PBEsol gives As substituting for Si in V3Mn4Si (space group R-3m) (1 in 4) an energy of substitution of 0.85 eV.
HSE06 predicts that the point defect P_Te in triclinic Ag2Te2Se (space group P-1) (1 out of 14) (remark: doubtful: it includes the strain energy of another functional's geometry) has an energy of substitution of 0.63 eV.
r2SCAN gives the point defect Cu_Ir in tetragonal Ir-Pt-Sn compound IrPtSn4 (space group P4/mmm) (1 out of 4) an energy of substitution of 1.55 eV.
r2SCAN+SOC predicts that the point defect Ga_Sn (site 1 of 2) in tetragonal Pd-Cu-Sn compound Pd12CuSn3 (space group P4/mmm) (1 out of 6) (remark: doubtful: it includes the strain energy of another functional's geometry) has an energy of substitution of 0.18 eV.
PET-OMat-S (machine-learned potential) gives the point defect Na_Sr in orthorhombic Sr2SnO4 (strontium tin oxide) (space group Cmce) (1 out of 8) an energy of substitution of 3.99 eV.
optB88-vdW gives the point defect Ag_Cu in orthorhombic SnCdCu2Se2Te2 (space group Fmm2) (1 out of 8) (remark: doubtful: it includes the strain energy of another functional's geometry) an energy of substitution of 0.16 eV.
OFR2 predicts that the point defect Pd_Ru in tetragonal Zr-Ru-Rh compound Zr3RuRh2 (space group P4/mmm) (1 out of 4) (remark: doubtful: it includes the strain energy of another functional's geometry) has an energy of substitution of 0.30 eV.
PBEsol gives the point defect Cr_Ni in L10 PtNi (space group P4/mmm) (1 out of 16) an energy of substitution of -0.48 eV.